First-principles data

r²SCAN gives nitrogen on a lattice site paired with silicon on a lattice site in Ge (at the measured lattice, charge 0, Cs symmetry, local vibrational mode: the 3rd highest of 5, mainly a stretch of Ge-Si) a harmonic vibrational frequency of 375 1/cm, a vibrational wavenumber in the harmonic approximation using a cell with 64 sites and a single k point of 381 1/cm, a localised-mode wavenumber in the harmonic approximation for ¹⁵N rather than ¹⁴N on the defect's N site of 374 1/cm and a harmonic wavenumber for ²⁸Si → ³⁰Si isotopic substitution at the Si atom of the defect of 365 1/cm.
r2SCAN+SOC + Boltzmann transport with a constant mean free path predicts that La5Ru3Al2 (space group I213) (r2SCAN structure) (remark: the same calculation in r2SCAN missed its lab check) has an ordinary Hall coefficient R0 in the weak-field limit at 295 K (negative for electron-like carriers) of 1.36 ×10⁻¹⁰ m³/C.
r²SCAN predicts that an O atom (neighbours Ga at 1.91 Å (which has 4 O), Zn at 2.00 Å (4 O), Zn at 2.08 Å (4 O), In at 2.31 Å (5 O); 2.37 Å from the defect) at interstitial H (charge 0; as H on metal; nearest metals Zn at 1.7 Å, Zn at 2.0 Å, In at 3.1 Å, Ga at 3.1 Å and Zn at 3.3 Å) in amorphous In-Ga-Zn-O (In:Ga:Zn = 2:1:2) (remark: a learned potential made the glass; the structure isn't a minimum in HSE06; this form is never the stable one in HSE06) has a site-projected s spin magnetisation (PAW sphere) of 0.006 electrons and an on-site p spin magnetisation within the PAW radius of 0.139 electrons.
HSE gives a Si dangling bond (backed by three O) near the interface of SiO2 on Si(001) (model 2) (2.6 Å into the amorphous SiO2 from interface 1) (remark: one site in one model; one charge is only metastable; this method missed its lab check) an E − Ev of Si for the vertical -1 → 0 transition of 0.29 eV, a relaxation energy after the vertical transition from charge -1 to 0 of 1.20 eV and a mass-weighted atomic displacement on charge capture or emission, ΔQ (0/-1) of 2.1 amu^½ Å.